DFT results

According to r2SCAN+rVV10, the (0001) surface of TlHoTe2 (space group R-3m) (remark: 4f levels left out) has an ionization potential of 3.84 eV.
At the r²SCAN level, SmHgW2O8 (space group P-1) shows a ΔEf of -2.43 eV per atom.
According to AMSET without the carriers' screening of phonons (r2SCAN's bands fitted to HSE06's, with spin-orbit coupling), Bi8Sn2CuCo9Zr10 (space group P-4, No. 81) (temperature: 900, bands: hse06, carriers: electrons, doping: 19) has an electron mobility at 900 K (AMSET) of 10 cm²/Vs, an AMSET electron mobility along the second-best axis at 900 K of 6 cm²/Vs, a POP share of the total electron scattering rate at 900 K (pure crystal) of 97 %, an intrinsic electron–polar-phonon scattering rate at 900 K of 105.7 per ps, an electron drift mobility μ computed using AMSET at a carrier density of 10¹⁹ cm⁻³ and 900 K of 9 cm²/Vs and an electron conductivity σn at 900 K (10¹⁹ electrons/cm³, AMSET) of 14 S/cm.
At the linear response in r2SCAN level, Y2ZrBeB5 (space group P-6m2) (spin-orbit: if heavy) shows a λe-ph of 0.52.